Computed values

crystal & system & theory & remark & result \\
\hline
N diffusion along the coincidence interface of Ru(0001) with Ta-terminated WC-type TaN(0001) & matched at 16:13 surface cells, rotated by 13.9°, TaN strained by 2.2% and 2.2% & PBEsol & the same calculation in r2SCAN missed its lab check; an idealized interface & E_m(N_i) along [21̄1̄0] 2.56 eV; E_m(N_i) along [011̄0] 2.56 eV \\
grain boundary diffusion of N along the Σ5 (210)[001] symmetric tilt grain boundary in fcc Ag & - & r2SCAN & this method missed its lab check & E_m(N_i) along [001] 0.29 eV; E_m(N_i) along [12̄0] 0.38 eV \\
N diffusion along the coincidence interface of Mo(110) with TiN(001) & matched at 12:10 surface cells, rotated by 26.2°, TiN strained by -1.9% and -4.1% & PBEsol & the same calculation in r2SCAN missed its lab check; an idealized interface & E_m(N_i) along [1̄11] 1.67 eV; E_m(N_i) along [11̄2] 1.68 eV \\